formula	symmetry	method	reflectance (λ = 450 nm) [%]	reflectance (λ = 550 nm) [%]	reflectance (λ = 633 nm) [%]	reflectance (λ = 650 nm) [%]
ZrAuZn	#189	r²SCAN	50	57	59	59